formula  symmetry  case  method  distance from the B atom to its nearest neighbour, As (charge 0) [Å]  displacement of the B atom from the lattice site (charge 0) [Å]
In3AlAs4  P-43m  B on Al's site, an ordered alloy  HSE06  2.16  0.01
CuAu-I GaAlAs$_{2}$  -  $\mathrm{B_{Ga}}$ defect, an ordered alloy  r2SCAN  2.17  0.01
zinc blende AlAs  F$\bar{4}$3m, #216  $\mathrm{B_{Al}}$ defect  DD-RSH-CAM  2.19  0.02